We ran HSE06 hybrid DFT on the N interstitial (N_i) in cubic Y2O3 in Ia-3 (remark: the guest may have taken a host atom's site) and found that its minimum N–Y interatomic distance in charge state -3 is 2.14 Å.